DFT-HSE06 run on potassium adatom on a free-standing trigonal-prismatic (2H) WS2 monolayer finished: most stable charge state for EF at midgap = 1 e, highest thermodynamically stable charge state = 1 e, lower limit of the stable charge-state range = 0.00 e
DFT-HSE06 run on V_Se–N_Se vacancy–substitution complex, coplanar, in isolated monolayer 2H-WSe2 finished: most stable charge state for EF at midgap = -1 e, highest thermodynamically stable charge state = 0.00 e, lower limit of the stable charge-state range = -1 e
rev-vdW-DF2 run on H_ad–Re_Mo complex, free-standing 2H-phase MoS2 single layer finished: most stable charge state for EF at midgap = 0.00 e
dielectric-dependent range-separated hybrid r2SCAN run on potassium adatom on a free-standing trigonal-prismatic (2H) MoTe2 monolayer (remark: a charge is only barely stable) finished: most stable charge state for EF at midgap = 1 e, highest thermodynamically stable charge state = 1 e, lower limit of the stable charge-state range = -1 e
rev-vdW-DF2 run on Zn on Sn's site in free-standing monolayer SnO (remark: a further charge may be stable) finished: most stable charge state for EF at midgap = 0.00 e